Calculated properties

Calculations on the gas-phase dissociative ionization e⁻ + MoCp2Br2 → MoCpBr2 + Cp⁺ + 2 e⁻ with r²SCAN-D4//ωB97X-D3(BJ) (remark: not checked against measurements) yield a thermochemical reaction threshold ΔE(0 K) of 10.59 eV.
With CCSD(T)//ωB97X-D3(BJ), we obtain for the gas-phase dissociative electron attachment e⁻ + SnH2(PMe3) → SnH(PMe3)⁻ + H (remark: not checked against measurements; a ground state's spin is unsure) a thermochemical reaction threshold ΔE(0 K) of 2.19 eV.
With r²SCAN-D4//ωB97X-D3(BJ), we obtain for the gas-phase dissociative ionization e⁻ + Sn(OH)(Me-amd) → Sn(Me-amd)⁺ + OH + 2 e⁻ (Me-amd: N,N'-dimethylacetamidinato) (remark: not checked against measurements) a thermochemical reaction threshold ΔE(0 K) of 9.60 eV.
With B2GP-PLYP-D3(BJ)//ωB97X-D3(BJ), we obtain for the gas-phase ion-pair formation e⁻ + TaCl3(OtBu) → TaCl2(OtBu)⁺ + Cl⁻ + e⁻ (remark: not checked against measurements) a thermochemical reaction threshold ΔE(0 K) of 7.36 eV.
With PBE0-D3(BJ)//ωB97X-D3(BJ), we obtain for electron-induced dipolar dissociation (DD) of an isolated Mn(OAc) molecule into Mn⁺ and [OAc]⁻ (remark: not checked against measurements) a thermochemical reaction threshold ΔE(0 K) of 7.87 eV.
With ωB97M-V//ωB97X-D3(BJ), we obtain for the gas-phase dissociative ionization e⁻ + GeMe2I → GeMeI + CH3⁺ + 2 e⁻ (remark: not checked against measurements) a thermochemical reaction threshold ΔE(0 K) of 11.45 eV.
Calculations on the gas-phase ion-pair formation e⁻ + SbHMe → SbH⁻ + CH3⁺ + e⁻ with r²SCAN-D4//ωB97X-D3(BJ) (remark: not checked against measurements) yield a thermochemical reaction threshold ΔE(0 K) of 10.97 eV.
Calculations on the gas-phase dissociative electron attachment e⁻ + 1,4-C6H4F2 → C6H4F (SMILES Fc1cc[c]cc1) + F⁻ (parent molecule: 1,4-difluorobenzene) with ωB97M-V//ωB97X-D3(BJ) (remark: not checked against measurements) yield a thermochemical reaction threshold ΔE(0 K) of 2.17 eV.
With r²SCAN-D4//ωB97X-D3(BJ), we obtain for the gas-phase dissociative electron attachment e⁻ + Mo(C2Me2)(CO)4 → Mo(C2Me2)(CO)3⁻ + CO (C2Me2: 2-butyne) (remark: not checked against measurements) a thermochemical reaction threshold ΔE(0 K) of -0.09 eV.
With CCSD(T)//ωB97X-D3(BJ), we obtain for the gas-phase dissociative electron attachment e⁻ + AlMeCl2 → AlCl2 + CH3⁻ (remark: not checked against measurements) a thermochemical reaction threshold ΔE(0 K) of 3.53 eV.
Calculations on the gas-phase dissociative electron attachment e⁻ + SnF(dmamp) → Sn(dmamp) + F⁻ (dmamp: 1-dimethylamino-2-methyl-2-propoxo) with ωB97M-V//ωB97X-D3(BJ) (remark: not checked against measurements) yield a thermochemical reaction threshold ΔE(0 K) of 2.20 eV.
Calculations on the appearance of Br⁺ from gaseous PdBr₂ under electron impact (co-products: PdBr + 2 e⁻) with CCSD(T)//ωB97X-D3(BJ) (remark: not checked against measurements) yield a thermochemical reaction threshold ΔE(0 K) of 13.59 eV.
With ωB97M-V//ωB97X-D3(BJ), we obtain for the gas-phase dissociative electron attachment e⁻ + Ir(acac)3 → Ir(acac)2 + acac⁻ (acac: acetylacetonato) (remark: not checked against measurements) a thermochemical reaction threshold ΔE(0 K) of 0.62 eV.
With PBE0-D3(BJ)//ωB97X-D3(BJ), we obtain for the gas-phase dissociative electron attachment e⁻ + WO2(OH)2 → WO(OH)2 + O⁻ (remark: not checked against measurements) a thermochemical reaction threshold ΔE(0 K) of 5.64 eV.
Calculations on the gas-phase dissociative ionization e⁻ + SiMeF3 → SiF3⁺ + CH3 + 2 e⁻ with CCSD(T)//ωB97X-D3(BJ) (remark: not checked against measurements) yield a thermochemical reaction threshold ΔE(0 K) of 13.45 eV.
With PBE0-D3(BJ)//ωB97X-D3(BJ), we obtain for the Al(NCO) + Cl⁻ channel of DEA to gaseous AlCl(NCO) (remark: not checked against measurements) a thermochemical reaction threshold ΔE(0 K) of -0.35 eV.